{"compound": "NaSr2AcO4", "space_group": "No. 10", "method": "r2SCAN meta-GGA", "average Bader charge of Na [e]": 0.86, "average Bader charge of Sr [e]": 1.54, "average Bader charge of Ac [e]": 2.14, "average Bader charge of O [e]": -1.52}
{"compound": "C26H30N12O8", "space_group": "No. 2", "method": "r²SCAN+rVV10", "average Bader charge of C [e]": 0.71, "average Bader charge of H [e]": 0.24, "average Bader charge of O [e]": -1.25, "average Bader charge of N [e]": -1.30}
{"compound": "CsNdS2", "space_group": "No. 194", "method": "r²SCAN+rVV10", "average Bader charge of Cs [e]": 0.78, "average Bader charge of Nd [e]": 1.97, "average Bader charge of S [e]": -1.37}
{"compound": "LiSr3As2H", "space_group": "Pnma", "method": "r2SCAN meta-GGA", "average Bader charge of Li [e]": 0.85, "average Bader charge of Sr [e]": 1.41, "average Bader charge of As [e]": -2.13, "average Bader charge of H [e]": -0.80}
{"compound": "WSiO5", "space_group": "No. 15", "method": "r2SCAN meta-GGA", "average Bader charge of W [e]": 3.28, "average Bader charge of Si [e]": 3.34, "average Bader charge of O [e]": -1.32}
{"compound": "Mg2AgAu4In", "space_group": "No. 166", "method": "r2SCAN meta-GGA", "average Bader charge of Mg [e]": 1.64, "average Bader charge of Ag [e]": 0.07, "average Bader charge of Au [e]": -1.00, "average Bader charge of In [e]": 0.67}
{"compound": "BaCoRuO5", "space_group": "No. 2", "method": "r²SCAN+U", "average Bader charge of Ba [e]": 1.62, "average Bader charge of Co [e]": 1.61, "average Bader charge of Ru [e]": 2.16, "average Bader charge of O [e]": -1.08}
{"compound": "Sr4PtAg3", "space_group": "Pmm2", "method": "r2SCAN meta-GGA", "average Bader charge of Sr [e]": 1.31, "average Bader charge of Pt [e]": -1.71, "average Bader charge of Ag [e]": -1.18}